Computed values

Crystal, Space group, Method, B0 [GPa]
Hf4BC3, Pm-3m, PET-MAD-S 1.6 (machine-learned potential), 199